Simulation summary

amorphous InGaZnO4 of low density (5.53 g/cm³), O atom (bonded to 2 In and 2 Zn at 1.91 to 2.29 Å), defect-free, quenched sample 1 by HSE06 on r2SCAN geometries (remark: such values missed their lab check; a learned potential made the glass) -> C_Q(¹⁷O) -1.94 MHz